According to GGA-PBEsol, MnCo2 (space group Fd-3m) (on the lattice of TiCo2) has a bulk modulus of 178 GPa.